Computed values

[MS2] In3I2Br [P-6m2]: ΔHf = -0.46 eV atom⁻¹
[PET-OMat-S (machine-learned potential)] Ba2MnMoSe6 [I4/m] (remark: not the ground state): ΔHf = -0.95 eV atom⁻¹
[PET-OMat-S (machine-learned potential)] monoclinic Sn₂Co₂MgS₂ [C2/m, No. 12]: ΔHf = -0.24 eV atom⁻¹
[PBE] rhombohedral Sn₄Fe₃Ru [R3, No. 146]: ΔHf = 0.14 eV atom⁻¹